DFT (LDA) gives a 2D form of NbZr₃Te₈ [R3̄m] (2-layer-thick film) (remark: doubtful) a density of states N(E) averaged over approximately E_F ± 0.2 eV of 0.283 states/eV per atom.
DFT (r2SCAN) gives NiRh₃ [Pm3̄m] a density of states N(E) averaged over approximately E_F ± 0.2 eV of 0.905 states/eV per atom, a DOS spin polarization near E_F of -31.68 % and a largest single-site spin moment (m_max) of 0.959 μ_B.